Computed values

compound; space group; case; functional; remark; result
VMoS2Se2; P-6m2; Bi atom occupying a Mo lattice site, sublattice concentration 1/4; DFT-LDA; -; "electronic DOS in a window of about ±0.4 eV centered on the Fermi energy 0.700 states/eV per atom; electron spin polarization in an energy window around EF -8.12 %; total spin moment ms of the cell 1.996 μ_B; maximum spin magnetic moment on a single atom 0.483 μ_B"
AgPt5Si; P4/mmm; As atom occupying a Si lattice site, sublattice concentration 1/4; HSE06 hybrid DFT; doubtful: it includes the strain energy of another functional's geometry; ΔE_sub 1.3 eV
ZrTiVN3; P3m1; S substituting for N (next to 3 Ti and 3 V), 1 in 12; r2SCAN meta-GGA; -; electronic DOS in a window of about ±0.4 eV centered on the Fermi energy 0.436 states/eV per atom
Nb3Si2; P4/mbm; Au substituting for Si, 1 in 12; PET-OMat-S (machine-learned potential); -; ΔE_sub 1.4 eV
Y3N2; R-3m; neutral C interstitial, simulation box of 35 atoms; HSE06 hybrid DFT; -; electronic DOS in a window of about ±0.4 eV centered on the Fermi energy 0.391 states/eV per atom
ZrBrCl; -; Se atom occupying a Cl lattice site in a sheet, Se doping level: 12.5%; HSE06 hybrid DFT; doubtful: the step to a band edge, which was taken from another method's bands, may not hold here; VBM depth below vacuum 4.8 eV
InAuMg2; P4/mmm; Cu atom occupying a Mg lattice site, sublattice concentration 1/16; DFT (PBEsol); -; ΔE_sub 1.0 eV
Al6InScN8; P3m1; neutral N-site vacancy (site 4 of 8), 48-atom supercell, elemental reference states; SevenNet-0 (machine-learned potential); -; formation enthalpy 5.4 eV